Computed values

r2SCAN+rVV10 predicts that La4BiAs2Se [P2/m] has a Fermi-level DOS projected onto Se 4p orbitals (per eV per Se atom) of 0.043.